Compound; Symmetry; System; Method; Remark; Result
Ag2Cu3Al; -; (001)-oriented film, about 13 Å thick (on the ordered crystal's own axes), with Co for the outermost Ag; HSE06; -; "near-Fermi-level density of states (DOS, window half-width ≈ 0.2 eV) 0.268 states/eV per atom; spin polarization near EF -6.60 %; highest spin magnetic moment among all atomic sites 1.963 μ_B"
Sr2IrGe; R3m; Ni_Ir, 25% Ni; PBEsol; -; near-Fermi-level density of states (DOS, window half-width ≈ 0.4 eV) 0.830 states/eV per atom
CsCuZnSe2; Cmme; S_Se, 6.25% S; GW (G₀W₀@PBEsol); doubtful: differences from other cells or methods may come from unequal k-meshes, smearings or other settings; "calculated maximum bandgap in the neighbourhood of the Fermi energy 2.952 eV; calculated energy of the lowest unoccupied state relative to the highest occupied state 2.952 eV"
Zr2CoS4(0 1 0); Cm; 7.2 Å film; HSE06; doubtful; electron affinity 4.12 eV
2H delafossite AgAlO2; -; Ru_Ag, 1 in 8; r²SCAN0; -; "M_tot per cell 3 μ_B; highest spin magnetic moment among all atomic sites 2.319 μ_B"
HfZrNb2N4; P-1; -; HSE03; -; near-Fermi-level density of states (DOS, window half-width ≈ 0.4 eV) 0.217 states/eV per atom
HfTaC2(0 0 1); P4/nmm; 9.0 Å film; PBEsol; -; near-Fermi-level density of states (DOS, window half-width ≈ 0.2 eV) 0.277 states/eV per atom
Hf2IrRhAs2; P-4m2; -; HSE06; -; calculated Eg 0.72 eV
MgTi2Co3; P4/mmm; -; rVV10; -; total magnetic moment per atom 0.18 μ_B/atom
In2Ga2As3Sb; Pmm2; Zn_Ga (next to 4 As), 1 in 8; r2SCAN; -; "a-axis lattice constant 4.217 angstrom; length of lattice vector b 8.406 angstrom; unit cell dimension c 6.075 angstrom; ⟨d⟩ from the doped site to its 4 NNs 2.492 angstrom; volume change per atom -0.406 %"
K2Li3Br5(0 1 0); C2/m; 4.2 Å film; HSE06; -; calculated Eg 5.65 eV
Ta4Mo; R-3m; -; TM; -; near-Fermi-level density of states (DOS, window half-width ≈ 0.2 eV) 1.087 states/eV per atom
RbCdCO3F; P-6c2; K substituting for Rb, 1 in 6; optB88-vdW; doubtful: it includes the strain energy of another functional's geometry; ΔE_sub 0.01 eV
TaSe2H; R3m; 2D sheet, 1 layer; LDA; -; E_f -0.82 eV per atom
Sr4IrAu; P4/mmm; (101) surface, 12.7 Å film; HSE06; -; work function 2.60 eV
Pb3SnTe3S; Cm; -; r2SCAN; -; atomic volume 32.7 A^3/atom
RuRh2Pt6; C2/m; (010) surface, 3.9 Å film; PBEsol; -; near-Fermi-level density of states (DOS, window half-width ≈ 0.2 eV) 1.699 states/eV per atom
Zr2Si; I4/mcm; Sn substituting for Zr, 1 in 16; r2SCAN; -; "a-axis lattice constant 6.643 angstrom; unit cell dimension c 5.281 angstrom; ⟨d⟩ from the doped site to its 15 NNs 3.247 angstrom; volume change per atom 0.075 %"
RhPtGe; F-43m; Pt_Rh^0, 24-atom cell, from the pure elements; LDA; doubtful: it includes the strain energy of another functional's geometry; ΔEf -0.03 eV
Sn2SiGeO8; I-4m2; -; r2SCAN; -; "C44 78.13 GPa; Poisson's ratio νH in the Hill approximation 0.318; vL (polycrystal) 7.547 km/s; aggregate shear-wave velocity VS 3.900 km/s; Debye temperature ΘD from the average sound velocity 583.9 K"
BaPdCuGa2(1 1 0); P4/nmm; 4.4 Å film; r2SCAN; -; surface energy σ 0.76 J/m2
Ta2Nb2CrN5(1 1 0); I4mm; 6.5 Å film; PBEsol; "not the ground state; doubtful"; near-Fermi-level density of states (DOS, window half-width ≈ 0.2 eV) 0.500 states/eV per atom
ScBN2(11-20); P3m1; 6.1 Å film; HSE06; -; calculated Eg 1.94 eV
BaAuGa2(0 0 1); Cmcm; 3.6 Å film; HSE06; doubtful: it includes the strain energy of another functional's geometry; surface energy σ 0.80 J/m2